Y4V2Zn3C3 (C2/c)
functional: r2SCAN
shortest V–C bond length: 1.97 Å
dNN(Zn–Zn): 2.42 Å
shortest Y–C bond length: 2.47 Å